We ran r2SCAN on P_B at the As core of the 30° Shockley partial dislocation in BAs in F-43m (Burgers vector 1/6⟨112⟩, line along ⟨110⟩, glide plane (111), core structure: glide set, with its core atoms paired along the line, one defect per 13.5 Å of line) (remark: this method missed its lab check in Si) and found that its E_b to the dislocation (E_b > 0 attractive), E_F − E_VBM = 0.11 eV is 0.50 eV and its E_b to the dislocation (E_b > 0 attractive), E_F − E_VBM = 0.7 eV is 1.49 eV.